compound; symmetry; case; method; remark; result
alpha-SnO; P4/nmm; under +0.5% of biaxial strain in the (001) plane; LDA; -; electronic DOS in a window of about ±0.4 eV centered on the Fermi energy 0.036 states/eV per atom
alpha-Sn; Fd-3m, #227; neutral F interstitial (F_i), 32-atom cell; vdW-DF2; -; electronic DOS in a window of about ±0.4 eV centered on the Fermi energy 0.229 states/eV per atom
trigonal InGa2SbAs2; P3m1, #156; neutral interstitial Ga (Ga_i), 24-atom cell; LDA; -; electronic DOS in a window of about ±0.4 eV centered on the Fermi energy 0.126 states/eV per atom
NbWS2Se2; P-6m2; Sb substituting for S, 12.5% Sb; r2SCAN+D3(BJ); -; electronic DOS in a window of about ±0.4 eV centered on the Fermi energy 0.377 states/eV per atom
fluorite-type CoSi2; Fm-3m, #225; -; GGA-PBEsol; -; electronic DOS in a window of about ±0.4 eV centered on the Fermi energy 0.353 states/eV per atom
AuSb2; Pa-3; -; PBEsol+D3(BJ); -; electronic DOS in a window of about ±0.4 eV centered on the Fermi energy 0.403 states/eV per atom
trigonal HfZrSe2Te2; P3m1, #156; neutral vacancy on the Se sublattice (V_Se) (next to 3 Zr), 24-atom cell; GGA-PBE; -; electronic DOS in a window of about ±0.4 eV centered on the Fermi energy 0.368 states/eV per atom
orthorhombic VCrB4; Immm, #71; -; LAK; -; electronic DOS in a window of about ±0.4 eV centered on the Fermi energy 0.421 states/eV per atom
FeNi2B3; C2/m; -; GGA-PBE; -; "electronic DOS in a window of about ±0.4 eV centered on the Fermi energy 0.449 states/eV per atom; electron spin polarization in an energy window around EF -16.43 %; maximum atom-resolved spin moment 0.710 μB"
Ag3Co3Sn2; R-3m; neutral Sn vacancy, 32-atom cell; GGA-PBE; -; "electronic DOS in a window of about ±0.4 eV centered on the Fermi energy 0.903 states/eV per atom; electron spin polarization in an energy window around EF -59.96 %; maximum atom-resolved spin moment 1.705 μB"
monoclinic Pd2Pt2GeSi3; Pm, #6; neutral vacancy on the Pt sublattice (V_Pt) (next to 2 Ge, 4 Pd and 4 Si), 32-atom cell; r²SCAN; -; electronic DOS in a window of about ±0.4 eV centered on the Fermi energy 0.263 states/eV per atom
hexagonal ZrCl3; P63/mcm, #193; substitutional Hf impurity at the Zr site (Hf_Zr), 1 in 6; LDA; doubtful; electronic DOS in a window of about ±0.4 eV centered on the Fermi energy 0.299 states/eV per atom